Task: estimate the DFT (LDA) result for tetragonal (P42/nmc) Hf0.5Zr0.5O2 with V on 6.25% of the cation sites and N on 3.12% of the anion sites (stress-free, one quasi-random Hf15Zr15V2O62N2 cell) (remark: not checked against measurements; the cell is held, and may deform if free).
Answer: mean optical permittivity 5.63

Q: What does harmonic transition-state theory on r²SCAN+rVV10//rev-vdW-DF2 give for the reaction MoCp(CO)2(NO)* → MoCp(CO)(NO)* + CO* on Mo(110) precovered with 1.1 (Cp) per nm² (slab cell with a surface area of 1.75 nm²) (remark: the same calculation in rev-vdW-DF2 missed its lab check on clean surfaces' barriers; it may split as it lands; the barrier may be too high, as the path starts above the reactants' lowest state; may be too fast, as any rise to the separated fragments isn't counted)?
A: The log10 of the forward rate constant in s⁻¹ (200 °C) is 4.9, the log10 of the forward rate constant in s⁻¹ (300 °C) is 6.4 and the log10 of the forward rate constant in s⁻¹ (400 °C) is 7.4.

Q: What does hybrid DFT (HSE06) give for an O vacancy near the interface of Si4O5N2 on Si(001) (0.6 Å into the amorphous Si4O5N2 from interface 1, at a site bonded to 2 Si) (remark: one site in one model)?
A: The net spin moment (charge state -1) is 1 μB, the shortest distance across the vacancy, Si-Si (charge state -1) is 4.41 Å and the largest Hirshfeld spin of one atom, on Si (charge state -1) is 0.63 μB.

Task: estimate the DFT (r2SCAN) result for a Zn atom (bonded to 3 O; to 4 O without the defect; 2.55 Å from the defect) at an O vacancy holding one H (charge +1; as H on metal; the missing O was bonded to 2 In and 2 Zn; nearest metals In at 2.1 Å, In at 2.3 Å, Zn at 2.5 Å, Zn at 3.1 Å and In at 3.7 Å) in amorphous In-Ga-Zn-O (In:Ga:Zn = 2:1:2) (remark: not checked against measurements; a learned potential made the glass; without the cell's charged background, about 0.2 eV higher per unit of positive charge; with the core hole its sign may differ).
Answer: initial-state Zn 1s binding-energy shift (relative to its element's mean in the defect-free film) 0.76 eV and initial-state Zn 1s binding-energy shift (relative to the same atom without the defect) 0.71 eV